Calculated properties

compound; symmetry; functional; remark; E_form [eV per atom]
Ga3BP4; P-4m2, no. 115; OFR2; -; -0.3
Cs6Au4BrCl; I4/mmm; PET-MAD-S 1.6 (machine-learned potential); -; -1.0
Ca2Pd3In; R-3m, no. 166; MS-B86bl; -; -0.7
KNaZn3O4; Cm, no. 8; GGA-PBEsol; -; -1.4
AlGa3S4F4; P3m1; PET-MAD-S 1.6+D3(BJ) (machine-learned potential); -; -1.8
Al2Sc2Zr; I4/mmm, no. 139; r²SCAN+SOC; -; -0.2
TaNi2Si2; I4/mmm, no. 139; r²SCAN; -; -0.5
RuZn2Ga; P63/mmc, no. 194; PET-OMat-S (machine-learned potential); -; -0.1
LaY2Al9; R-3m, no. 166; GGA-PBEsol; -; -0.4
Pb6GeSn5; P3m1, no. 156; PET-MAD-S 1.6 (machine-learned potential); -; 0.2
Ag2CdZn3Al2S8; P1, no. 1; mBEEF; doubtful: it includes the strain energy of another functional's geometry; -0.9
MgTa2O6; C2/m, no. 12; HSE; doubtful: it includes the strain energy of another functional's geometry; -2.9